DFT results

Calculations on a shorted capacitor of polar (Pca21) HfO2 (001) between W(110) electrodes (8 cation planes thick, bcc W strained to fit the film, abrupt single-domain model, polarization counted from cubic fluorite, polarized from bottom to top, with one O moved from the film's outermost layer into the electrode at the bottom interface, one per 79 Å², neutral cell) with PBEsol with a finer k-mesh on r2SCAN+rVV10 geometries (remark: the same calculation in r2SCAN+rVV10 missed its lab check) yield an energy with that O displaced into the electrode, relative to leaving it in place of 3.27 eV.